DFT results

HSE06 hybrid DFT gives the N_O–La_Zr center in monoclinic zirconia [P2₁/c] (charge +3, spin 1/2, on the O site with 3 Zr at a mean 2.09 Å, about C1 symmetry, nucleus: Zr with 7 O at 2.02 to 2.30 Å and 1 N at 2.58 Å, 2.58 Å from the atom with the most spin) (remark: the isotropic part is numerically unsure by about 3 MHz; the isotropic part lacks core polarization) an A(⁹¹Zr) principal value (smallest in magnitude) of -9.37 MHz, a zirconium-91 principal hyperfine coupling (intermediate in magnitude) of -10.6 MHz and a largest-magnitude principal value of the ⁹¹Zr hyperfine tensor of -14.0 MHz.